We ran HSE06-D3(BJ)//r²SCAN+rVV10 with a CCSD(T) cluster correction on the etch step F2(g) → F (on the site's neighbour Si) + F (on the site's own Si), with the surface's Si-Si parted (the first reaction of F2 near the Si-Si back bond of (*Si)(*SiH)SiF2; once the site has reacted with 1 HF) on Si(110), with one H on each top Si atom (1.25 nm² cell) (remark: not checked against measurements; its electronic state is in doubt) and found that its E<sub>ads</sub> of the reactant (negative if bound) is -0.07 eV. We ran HSE06 (partly with r²SCAN force constants) + T-matrix and Boltzmann transport on a molybdenum interstitial in c-boron monoarsenide (neutral, 1e20 defects/cm³) (remark: the same calculation in r2SCAN missed its lab check; from a small supercell, whose images affect the defect strongly) and found that its relative lowering of the 300 K lattice thermal conductivity is 94 % and its increase in inverse thermal conductivity at 300 K is 10 m K/kW. When cleavage through a sheet of interstitial H in the (111) plane of Cu (Fm-3m) (2.01 H per nm² or 1 per 9 primitive cells of the plane, neutral cell, cut between atomic planes 2.06 Å apart) is calculated with r2SCAN (remark: not checked against measurements), the change in rigid work of separation per H atom relative to the pure crystal is -0.66 eV, the peak tensile stress in unrelaxed cleavage is 21.1 GPa and the relative change in peak traction with respect to the pure crystal is -5.0 %. When a defect pair of an aluminum atom occupying a gallium lattice site and a nitrogen-site vacancy in gallium mononitride (net spin 0 μB at charge +3 and 1 μB at charge +2) is calculated with HSE06 + one-dimensional multiphonon theory (remark: one charge is never the lowest (negative U); the pair isn't bound at some charges; other routes probably dominate; the repulsion is overstated; depends on where the coupling is taken; such values missed their lab check badly, and real capture can be far faster), the hole-capture cross section of the +2 charge state at 300 K, direct multiphonon process is 8.6e-22 cm², the hole-capture cross section of the +2 charge state at 150 K, direct multiphonon process is 3.9e-23 cm², the hole-capture cross section of the +2 charge state at 450 K, direct multiphonon process is 3.4e-21 cm², the direct multiphonon rate coefficient for hole capture at T = 300 K into the defect with initial charge q = +2 is 8.6e-15 cm³/s and the thermal activation energy of σ<sub>p</sub> near 300 K, hole capture by the defect in charge state +2 is 0.10 eV.